Calculated properties

Task: estimate the r2SCAN meta-GGA result for Ga12Al4AsN13P2 (P3m1, trigonal) (far pair).
Answer: lattice constant a 6.585 Å, c lattice constant 21.67 Å and d_min(As–As) 5.252 Å

Q: What does r2SCAN meta-GGA give for Rb incorporated on the K sublattice (next to 3 As, 6 K and 1 P) in K4ZnAsP (R3m, rhombohedral) (1 in 16)?
A: The lattice constant a is 5.694 Å, the c lattice constant is 26.60 Å, the ⟨d⟩ from the doped site to its 10 NNs is 3.741 Å and the relative variation of the volume per atom is 0.798 %.

Task: estimate the r2SCAN meta-GGA result for BaMg2Si2 (I4/mmm, tetragonal).
Answer: lattice constant a 4.654 Å and c lattice constant 11.01 Å
In the lab, BaMg2Si2 (I4/mmm) shows a = 4.65, c = 11.09 Å (ThCr2Si2 type).

Q: What does GGA-PBEsol give for KNaPdSe2 (Cmc2_1, orthorhombic)?
A: The lattice constant a is 3.752 Å, the lattice constant b is 11.38 Å, the c lattice constant is 11.51 Å, the mass per unit volume is 4.411 g/cm^3, the mean nearest-neighbor separation is 2.719 Å and the minimum nearest-neighbour distance is 2.467 Å.

Task: estimate the GGA-PBEsol result for Ni incorporated on the Co sublattice in TiFeCo4 (F-43m, cubic) (1 in 16) (remark: doubtful).
Answer: lattice constant a 6.509 Å, ⟨d⟩ from the doped site to its 6 NNs 2.313 Å and relative variation of the volume per atom 0.034 %

Task: estimate the r2SCAN meta-GGA result for CaYCu2Ge2 (P-3m1, trigonal).
Answer: lattice constant a 4.151 Å and c lattice constant 7.990 Å

Task: estimate the HSE06 hybrid DFT result for Ga2AlSb3 (Cmc2_1, orthorhombic).
Answer: lattice constant a 13.01 Å, lattice constant b 7.508 Å, c lattice constant 7.141 Å, mass per unit volume 5.064 g/cm^3, mean nearest-neighbor separation 2.657 Å and minimum nearest-neighbour distance 2.655 Å

Task: estimate the HSE06 hybrid DFT result for S substituting for F in HgGeF6 (R-3) (1 in 24).
Answer: lattice constant a 5.429 Å, c lattice constant 14.35 Å, d_avg (doped site to nearest atom) 2.349 Å and relative variation of the volume per atom 4.348 %